Computed values

Within HSE06 hybrid DFT, the (100) surface of Ca2MoO5 (space group C2) (12.9 Å film) is found to have a calculated minimum vertical band gap of 4.199 eV.
SrZn2Sb2O8 (space group P-3) was studied in MACE-MPA-0 (machine-learned potential), where its bulk modulus B equals 67 GPa.